DFT results

[PET-MAD-S 1.6 (machine-learned potential)] Al3AuRh2Zr3 (space group P-62m): isotropic shear modulus μ (Hill approximation) = 61.81 GPa, isotropic Young's modulus in the Voigt–Reuss–Hill (VRH) scheme = 162.3 GPa, C11 = 232.8 GPa, C12 = 85.24 GPa, C13 = 126.6 GPa, C33 = 162.8 GPa
[GGA-PBEsol] BiY2SbS6 (space group Pm): isotropic shear modulus μ (Hill approximation) = 30.30 GPa, isotropic Young's modulus in the Voigt–Reuss–Hill (VRH) scheme = 78.42 GPa, highest phonon frequency at q = 0 for the cell used in the calculation = 322.1 cm-1, YSbS3–YBiS3 mixing energy (P21/m endmembers as reference) = -0.096 meV per atom, VRH Poisson's ratio = 0.294, longitudinal wave speed c_L in a polycrystal = 4.512 km s⁻¹
[SevenNet-l3i5+D3(BJ) (machine-learned potential)] TiP2O6F2 (space group P-3): isotropic shear modulus μ (Hill approximation) = 21.57 GPa, isotropic Young's modulus in the Voigt–Reuss–Hill (VRH) scheme = 49.31 GPa, C11 = 91.63 GPa, C12 = -15.63 GPa, C13 = 18.82 GPa, C33 = 18.70 GPa
[PET-OMAD-S (machine-learned potential)] Na2AgSn (space group F-43m): isotropic shear modulus μ (Hill approximation) = 15.99 GPa, isotropic Young's modulus in the Voigt–Reuss–Hill (VRH) scheme = 41.83 GPa, C11 = 46.90 GPa, C12 = 30.96 GPa, C44 = 25.42 GPa, VRH Poisson's ratio = 0.308
[PET-MAD-S 1.6 (machine-learned potential)] InGa4AlSb6 (space group P3m1): isotropic shear modulus μ (Hill approximation) = 27.53 GPa, isotropic Young's modulus in the Voigt–Reuss–Hill (VRH) scheme = 69.31 GPa, C11 = 88.71 GPa, C12 = 31.41 GPa, C13 = 21.80 GPa, C33 = 103.5 GPa
[rVV10] RbPN2 (space group Fd-3m): isotropic shear modulus μ (Hill approximation) = 113.1 GPa, isotropic Young's modulus in the Voigt–Reuss–Hill (VRH) scheme = 276.7 GPa, C11 = 258.6 GPa, C12 = 121.3 GPa, C44 = 158.0 GPa
[MACE-MPA-0 (machine-learned potential)] BeMg3O4 (space group I-42m): isotropic shear modulus μ (Hill approximation) = 61.59 GPa, isotropic Young's modulus in the Voigt–Reuss–Hill (VRH) scheme = 159.9 GPa, C11 = 181.6 GPa, C12 = 106.9 GPa, C13 = 112.6 GPa, C33 = 163.1 GPa
[MACE-MPA-0 (machine-learned potential)] SrFe2SiP (space group I4mm): isotropic shear modulus μ (Hill approximation) = 58.48 GPa, isotropic Young's modulus in the Voigt–Reuss–Hill (VRH) scheme = 143.6 GPa, C11 = 199.0 GPa, C12 = 47.93 GPa, C13 = 63.20 GPa, C33 = 91.82 GPa
[PET-OMAD-S (machine-learned potential)] ordered SrMg1.5Cd0.5InSn (space group C2): isotropic shear modulus μ (Hill approximation) = 22.09 GPa, isotropic Young's modulus in the Voigt–Reuss–Hill (VRH) scheme = 55.91 GPa, highest phonon frequency at q = 0 for the cell used in the calculation = 241.1 cm-1, SrMg2InSn–SrCd2InSn mixing energy (I4mm endmembers as reference) = -6.619 meV per atom, VRH Poisson's ratio = 0.265, longitudinal wave speed c_L in a polycrystal = 3.688 km s⁻¹
[PET-OMat-S (machine-learned potential)] LaZrC (space group Pmmn): isotropic shear modulus μ (Hill approximation) = 26.30 GPa, isotropic Young's modulus in the Voigt–Reuss–Hill (VRH) scheme = 62.59 GPa, VRH Poisson's ratio = 0.190, longitudinal wave speed c_L in a polycrystal = 3.413 km s⁻¹, polycrystalline transverse sound velocity = 2.112 km s⁻¹, θ_D from elastic constants = 244.8 K
[PET-OMat-S+D3(BJ) (machine-learned potential)] ordered CoPSe0.75S0.25 (space group R3): isotropic shear modulus μ (Hill approximation) = 114.7 GPa, isotropic Young's modulus in the Voigt–Reuss–Hill (VRH) scheme = 275.8 GPa, highest phonon frequency at q = 0 for the cell used in the calculation = 431.4 cm-1, CoPS–CoPSe mixing energy (P213 endmembers as reference) = 11.08 meV per atom, VRH Poisson's ratio = 0.203, longitudinal wave speed c_L in a polycrystal = 6.971 km s⁻¹
[MACE-MPA-0 (machine-learned potential)] NiMg2O3 (space group Immm): isotropic shear modulus μ (Hill approximation) = 101.7 GPa, isotropic Young's modulus in the Voigt–Reuss–Hill (VRH) scheme = 250.9 GPa, VRH Poisson's ratio = 0.234, longitudinal wave speed c_L in a polycrystal = 8.088 km s⁻¹, polycrystalline transverse sound velocity = 4.768 km s⁻¹, θ_D from elastic constants = 739.9 K